First-principles data

Compound & Method & Remark & Energy of substitutional O above the most favourable O configuration there [eV] & E(O_i) − E(most stable O state there) [eV] \\
\hline
O grain-boundary diffusion in bcc W, Σ9 (114)/[1-10] symmetric tilt boundary & r2SCAN & this method missed its lab check & 1.23 & 0.00 \\
O transport along the Σ9 (221) symmetric [1-10]-tilt grain boundary in face-centered cubic Au & RPBE & the same calculation in r2SCAN missed its lab check & 0.24 & 0.00 \\
O diffusion along the Σ3 (111)[1-10] symmetric tilt grain boundary in bcc Ta & r2SCAN & this method missed its lab check & 0.58 & 0.00 \\